Calculated properties

Compound & Space group & System & Theory & Remark & Workfunction [eV] \\
\hline
RuCo$_{2}$PtAl$_{4}$ & - & film, in (11$\bar{2}$0) orientation,, about 8 Å thick ({110} on the underlying cubic axes), with Ga for the outermost Al & HSE & - & 4.80 \\
TiW$_{2}$CrN$_{2}$ & P4mm & (110) face, 6.3 Å film & GAM & - & 3.86 \\
BaPtBi3 & Pmn21 & (010) surface, 6.5 Å film & r²SCAN & - & 3.28 \\
TaMnTe2 & P21/c & sheet, 1 layer & r2SCAN+D3(BJ) & doubtful & 4.28 \\
Fe$_{3}$Pt & I4/mmm & (100) face, 7.3 Å film & r²SCAN & - & 4.39 \\
Y6AsN2S2 & C2/m & (110) surface, 15.9 Å film & r2SCAN+D3(BJ) & - & 2.79 \\
MgNiSi & P4/nmm & (100) face, 5.8 Å film & MVS & - & 4.40 \\
ScRh4Ga3 & R-3m & (10-10) surface, 5.0 Å film & HSE & - & 4.26 \\
LaZn$_{2}$GaGe & Imm2 & (010) face, 6.4 Å film & r²SCAN & - & 4.04 \\
MgScPt & Pnma & (001) surface, 8.3 Å film & HISS & - & 3.36 \\
Mg$_{7}$In$_{2}$ & P$\bar{3}$1m & (11$\bar{2}$0) face, 11.0 Å film & HSE & - & 3.57 \\
Ti$_{2}$SiAsTe$_{2}$ & - & free-standing 2D crystal & DFT-LDA & - & 4.90 \\
NiSbTe & P2$_{1}$3 & (001) face, 6.3 Å film & DFT-LDA & - & 4.78 \\
Sr2FeReO6 & I4/m & (100) surface, 8.3 Å film & GGA-PBEsol & doubtful & 3.99 \\
V & - & film, in (0001) orientation,, about 11 Å thick, with Nb for the outermost V & r²SCAN & - & 3.31 \\
Pd$_{8}$SbP$_{2}$ & C2/m & (100) face, 10.6 Å film & GGA-PBEsol & doubtful: this method may have relaxed the cell to another structure than the given one & 4.80 \\